Computed values

Formula	Space group	Theory	Result
tungsten molybdenum boride WMoB2	Amm2	r2SCAN meta-GGA	ρ × λ (worst axis) 9.33 ×10⁻¹⁶ Ω m²
barium palladium bismuth telluride Ba2Pd6BiTe	C2/m	r²SCAN+rVV10	ρ × λ (worst axis) 34.5 ×10⁻¹⁶ Ω m²
Sr-Zn-Ga compound Sr5ZnGa4	P4/mmm	r2SCAN meta-GGA	ρ × λ (worst axis) 22.2 ×10⁻¹⁶ Ω m²
Fe4Rh4Pd5	I4/m	r2SCAN meta-GGA	ρ × λ (worst axis) 14.3 ×10⁻¹⁶ Ω m²; transport spin polarization 60 %